Simulation summary

compound  case  method  remark  XPS chemical shift ΔEb of the Ga 2p level relative to its mean in the defect-free film [eV]
amorphous InGaZnO4 (cooled at 3 K/ps)  Ga atom (with a share of the trapped electrons; neighbours O at 1.83, 1.83 and 1.91 Å; nearest metal Zn at 2.57 Å; 1.46 Å from the defect) at an O vacancy (charge 0; the missing O was bonded to 2 In, 1 Ga and 1 Zn; nearest metals Ga at 1.5 Å, Zn at 1.8 Å, In at 2.0 Å, In at 2.5 Å and Zn at 3.3 Å)  HSE06 ΔSCF on r²SCAN geometries  not checked against measurements; a learned potential made the glass  -0.34